* diffusion of the Cu self-interstitial along the (211) twin boundary in θ-CuAl2: RPBE (remark: not checked against measurements) segregation energy from the same defect in bulk CuAl2 (negative if bound) -0.68 eV
* diffusion of the Al vacancy along the metastable form of the coincidence interface of Al-terminated θ-CuAl2(001) with N-terminated WC-type TaN(0001), matched at 3:15 surface cells, rotated by 15°, TaN strained by 0.1% and -3.7%: r2SCAN meta-GGA (remark: this method missed its lab check; an idealized interface; the clean interface may be only metastable; a lower structure may exist) segregation energy from the same defect in bulk CuAl2 (negative if bound) -1.35 eV